{"formula": "Al4GaN5", "sg": "R3m, No. 160", "case": "under biaxial strain of +0.8% in the (0001) plane", "xc": "PBEsol", "mean atomic volume [Å3/atom]": 10.8}